When Ca3N2Pm3SnTl (R-3m) is calculated with HSE06, the bulk modulus in HSE06 is 68 GPa, the shear modulus in HSE06 is 56 GPa and the Young's modulus in HSE06 is 132 GPa.